[LAK on r²SCAN geometries] InGaZnO4 quenched into the amorphous state at 270 K ps⁻¹, O atom (bonded to 2 In and 2 Zn at 2.07 to 2.19 Å), pristine structure from quench run 2 (remark: such values missed their lab check; a learned potential made the glass): ¹⁷O NMR quadrupolar coupling parameter C_Q = 3.09 MHz
[B2GP-PLYP-D3(BJ)//ωB97X-D3(BJ)] gaseous CrO2Cl(NH2), name: amidochlorodioxochromium (remark: not checked against measurements; the double hybrid and the other functionals disagree): E(neutral) − E(anion) with both at the neutral equilibrium geometry = 0.79 eV